- Y diffusion in bulk Rh: PBEsol (remark: the same calculation in r2SCAN missed its lab check) Q = E$_{f}$ + E$_{m}$ (E$_{f}$ = 0 if no defect must form) 3.47 eV
- Co diffusion along the Σ7 (0001) twist grain boundary in hcp Ru: PBEsol (remark: the same calculation in r2SCAN missed its lab check) Q ∥ [3$\bar{1}$$\bar{2}$0] (incl. any defect formation) 3.76 eV, Q ∥ [$\bar{1}$5$\bar{4}$0] (incl. any defect formation) 3.76 eV, change in diffusion activation energy from bulk to boundary (direction of lowest activation energy) -1.43 eV, Q$_{gb}$,min − Q$_{bulk}$ + E$_{seg}$ -1.62 eV